Simulation summary

formula; system; theory; wavenumber of the lowest-lying optical phonon at the Brillouin zone centre (negative if imaginary) [cm⁻¹]
MgCaCl4; 2D sheet; SevenNet-0 (machine-learned potential); 68.24